Calculated properties

Calculations on a neutral V(S) center (site 2 of 2) in MgZnS2 (space group Pna2_1, orthorhombic) (32 atoms/cell) with HSE06 yield an average outward breathing displacement of the defect's nearest neighbours of -0.256 Å and a largest displacement of a host atom of 0.422 Å. With r²SCAN, we obtain for a neutral Ga vacancy (site 6 of 7) in Ga7P4As3 (space group Cm) (42-atom cell) an average outward breathing displacement of the defect's nearest neighbours of -0.094 Å and a largest displacement of a host atom of 0.283 Å. With r²SCAN, we obtain for a neutral V(Si) center in TiRh2Si (space group I4/mmm, tetragonal) (32 atoms/cell) an average outward breathing displacement of the defect's nearest neighbours of -0.029 Å and a largest displacement of a host atom of 0.261 Å. Calculations on a neutral O vacancy in Sr2TiTaO6 (space group Fm-3m) (30-atom cell) with r²SCAN yield an average outward breathing displacement of the defect's nearest neighbours of -0.013 Å and a largest displacement of a host atom of 0.065 Å.